Formula	Symmetry	Method	Lowest optical phonon frequency at Γ (imaginary shown as negative) [cm^-1]
ordered In$_{0.6}$Al$_{0.4}$P	Cm	PET-MAD-S 1.6 (machine-learned potential)	64.89
LaAuO	P4/nmm	DFT (PBEsol)	46.36
TiNbGe	I4/mmm	PET-OMAD-S (machine-learned potential)	107.7
Ti$_{8}$Si	I4/mmm	PET-OMat-S (machine-learned potential)	126.7
Na$_{2}$ThP$_{2}$	P-3m1	SevenNet-0 (machine-learned potential)	110.0
ordered Zr$_{2}$CTe$_{0.5}$Se$_{0.5}$	P-6m2	MACE-MPA-0 (machine-learned potential)	79.75
Cr4SnS8	F-43m	DFT (PBEsol)	97.87
ordered Mg$_{2.5}$Zn$_{0.5}$Cu$_{2}$	P4/mmm	DFT (PBEsol)	69.91